r²SCAN+U predicts that NiPdV₂O₈ (P3̄m1) has a root mean square atomic displacement (O, ∥ c, 298 K) of 0.089 Å and a 298 K rms displacement ⟨u_⊥c²⟩^(1/2) of oxygen atoms of 0.091 Å.

DFT (r2SCAN) predicts that RbFe2S3 (Cmcm) has an average on-site force constant of Rb of 19 N/m, an average on-site force constant of Fe of 190 N/m and an average on-site force constant of S of 129 N/m.

r²SCAN + SOC gives free carriers (electrons) in Cs₃PdH₅ (P4/mbm) a S (300 K, doping 1e+18 cm⁻³) of -557 uV/K, a S (300 K, doping 1e+19 cm⁻³) of -359 uV/K, a S (300 K, doping 1e+20 cm⁻³) of -172 uV/K and a S (300 K, doping 1e+21 cm⁻³) of -63 uV/K.

DFT (r2SCAN) gives LaCuO₂ (P6₃/mmc) a frequency of the highest polar LO mode of 700 1/cm.

DFT (r2SCAN) gives Nb4Co5As5 (I-4) a Frohlich coupling strength for holes of 0.573, a polaron binding energy Ep (holes) of 24 meV and a mean energy of the longitudinal polar phonons of 42 meV.

DFT (r2SCAN) predicts that hexagonal dysprosium sesquioxide has a wavenumber of the most intense infrared band of 220 1/cm, an intensity of the strongest infrared line of 1605 km/mol, a total intensity of the IR-active modes of 3964 km/mol and a frequency of the highest polar LO mode of 631 1/cm.

r²SCAN+U gives cobalt nickel cyclotetraphosphate (NiCoP₄O₁₂) (C2/c) a square root of the per-axis mean-square displacement (MSD) of Ni at 0 K of 0.040 Å, a square root of the per-axis mean-square displacement (MSD) of Co at 0 K of 0.042 Å, a square root of the per-axis mean-square displacement (MSD) of P at 0 K of 0.040 Å and a square root of the per-axis mean-square displacement (MSD) of O at 0 K of 0.060 Å.

r²SCAN+U gives johannsenite (CaMnSi₂O₆) an rms vibrational amplitude of Si in the a direction at 298 K of 0.063 Å, a Si rms displacement from equilibrium along b, ⟨u_b²⟩^(1/2), at 298 K of 0.069 Å, a root mean square atomic displacement (Si, ∥ c, 298 K) of 0.063 Å, an rms vibrational amplitude of O in the a direction at 298 K of 0.083 Å, an O rms displacement from equilibrium along b, ⟨u_b²⟩^(1/2), at 298 K of 0.088 Å and a root mean square atomic displacement (O, ∥ c, 298 K) of 0.082 Å.

r²SCAN + SOC gives holes in WMoS4 (Cmm2) (remark: The undoped crystal's own electrons and holes change the coefficient by 10 μV/K or more up to 10¹⁸ per cm³ at 900 K, and the second set's often at heavier doping and lower temperature too. Those values hang on the gap, and on giving electrons and holes the same relaxation time. r2SCAN usually makes a gap too narrow. HSE06 gives these bands a gap of 1.49 eV) a S (300 K, doping 1e+18 cm⁻³) of 459 uV/K, a S (300 K, doping 1e+19 cm⁻³) of 265 uV/K, a S (300 K, doping 1e+20 cm⁻³) of 100 uV/K and a S (300 K, doping 1e+21 cm⁻³) of 26 uV/K.

r²SCAN + SOC gives holes in Ag2S (Cmcm) a S (600 K, doping 1e+18 cm⁻³) of 719 uV/K, a S (600 K, doping 1e+19 cm⁻³) of 521 uV/K, a S (600 K, doping 1e+20 cm⁻³) of 325 uV/K and a S (600 K, doping 1e+21 cm⁻³) of 148 uV/K.

DFT (r2SCAN) gives zinc(II) oxalate (ZnC₂O₄) (P2₁/c) a static relative permittivity of 14.4.

r²SCAN+U and HSE06 gives SrFe₃(CO₃)₄ (R3) a frequency of the highest polar LO mode of 1603 1/cm.